r2SCAN predicts that BaNi2P2 (space group I4/mmm) has a r2SCAN electron-phonon resistivity at 300 K in the lowest-resistivity direction of 26.00 μΩ·cm, a r2SCAN electrical resistivity anisotropy ratio (max/min) of 2.93, a Ziman resistivity ρ_e-ph at T = 77 K (r²SCAN) of 5.50 μΩ·cm, a phonon-limited (1/ρ)(dρ/dT) at T = 300 K from r2SCAN of 0.365 % per K, a τ_Drude (300 K, r2SCAN) of 5.9 fs and a r2SCAN plasma frequency of 4.97 eV.
r2SCAN predicts that rock-salt yttrium monoarsenide has a r2SCAN electron-phonon resistivity at 300 K in the lowest-resistivity direction of 35.63 μΩ·cm.
r2SCAN predicts that tetragonal BaPd2P2 (space group #123) has a r2SCAN electron-phonon resistivity at 300 K in the lowest-resistivity direction of 13.90 μΩ·cm.
r2SCAN predicts that tetragonal MgNi2Si2 (space group #139) has a r2SCAN electron-phonon resistivity at 300 K in the lowest-resistivity direction of 14.36 μΩ·cm, a r2SCAN electrical resistivity anisotropy ratio (max/min) of 1.08, an electron-phonon resistivity at 77 K in the Ziman approximation of 2.24 μΩ·cm, a phonon-limited (1/ρ)(dρ/dT) at T = 300 K from r2SCAN of 0.379 % per K, a τ_Drude (300 K, r2SCAN) of 10.7 fs and a r2SCAN plasma frequency of 5.50 eV.
r2SCAN gives hexagonal ThIrSn (space group #189) a r2SCAN electron-phonon resistivity at 300 K in the lowest-resistivity direction of 25.93 μΩ·cm, a r2SCAN electrical resistivity anisotropy ratio (max/min) of 2.71, a Ziman resistivity ρ_e-ph at T = 77 K (r²SCAN) of 9.67 μΩ·cm, a phonon-limited (1/ρ)(dρ/dT) at T = 300 K from r2SCAN of 0.34 % per K, a τ_Drude (300 K, r2SCAN) of 18.9 fs and a r2SCAN plasma frequency of 2.40 eV.
r2SCAN predicts that orthorhombic NaCa2Pd2 (space group #71) has a r2SCAN electron-phonon resistivity at 300 K in the lowest-resistivity direction of 4.79 μΩ·cm, a r2SCAN electrical resistivity anisotropy ratio (max/min) of 2.44, a Ziman resistivity ρ_e-ph at T = 77 K (r²SCAN) of 1.48 μΩ·cm, a phonon-limited (1/ρ)(dρ/dT) at T = 300 K from r2SCAN of 0.347 % per K, a τ_Drude (300 K, r2SCAN) of 31.5 fs and a r2SCAN plasma frequency of 4.60 eV.
r2SCAN gives hexagonal Nb2BAs (space group #194) a r2SCAN electron-phonon resistivity at 300 K in the lowest-resistivity direction of 20.33 μΩ·cm, a r2SCAN electrical resistivity anisotropy ratio (max/min) of 2.21, a Ziman resistivity ρ_e-ph at T = 77 K (r²SCAN) of 2.96 μΩ·cm, a phonon-limited (1/ρ)(dρ/dT) at T = 300 K from r2SCAN of 0.43 % per K, a τ_Drude (300 K, r2SCAN) of 15.8 fs and a r2SCAN plasma frequency of 3.11 eV.
r2SCAN gives cubic titanium trialuminide a r2SCAN electron-phonon resistivity at 300 K in the lowest-resistivity direction of 10.84 μΩ·cm, a r2SCAN electrical resistivity anisotropy ratio (max/min) of 1, a Ziman resistivity ρ_e-ph at T = 77 K (r²SCAN) of 0.86 μΩ·cm, a phonon-limited (1/ρ)(dρ/dT) at T = 300 K from r2SCAN of 0.41 % per K, a τ_Drude (300 K, r2SCAN) of 12.5 fs and a r2SCAN plasma frequency of 6.02 eV.